| Compound | System | Theory | Remark | Adsorption energy of the intact molecule, negative when bound [eV] |
|---|---|---|---|---|
| amorphous SiO₂ surface with an OH density of 4.1 nm⁻² | tricarbonyl(trimethylenemethane)ruthenium adsorbed on a full inhibitor layer of (dimethylamino)trimethylsilane (bound by SiMe3(NMe2) + H* → SiC3H9* + C2H7N; 2.8 per nm²), 1.45 nm² periodic slab model | HSE06-D3(BJ)//r2SCAN+rVV10 | not checked against measurements; one patch of a glass that a learned potential made; the slab has a lower form | -0.57 |